| compound | space group | functional | excess of the least direct gap over the band gap in PBEsol-1/2 [eV] |
|---|---|---|---|
| barium thiosilicate | #62 | PBEsol-1/2 | 0.00 |